Computed values

Within r2SCAN ΔSCF on r2SCAN+rVV10 geometries, an F atom (bonded to Si; F-Si 1.59 Å; one of 2 alike) of intact adsorbed SiF4 on monoclinic HfO₂(001) hydroxylated to 7.6 bridged OH groups/nm² (surface concentration Γ = 0.95 nm⁻²) (remark: its lab check passed, but had no case like this) is found to have a core-level F 1s binding energy (from the vacuum level of the adsorbate-free surface, calibrated to one measured line) of 691.26 eV.